CO6Si2 (No. 148)
functional: DFT (r2SCAN)
ρ: 2.06 g cm⁻³
signed distance to the hull of all other phases (positive above): 20 meV/atom
E_coh: 6.23 eV atom⁻¹

AlNi3Sn (No. 6)
functional: DFT (r2SCAN)
ρ: 7.93 g cm⁻³
signed distance to the hull of all other phases (positive above): 40 meV/atom
E_coh: 4.52 eV atom⁻¹
N(EF): 0.53 per eV per atom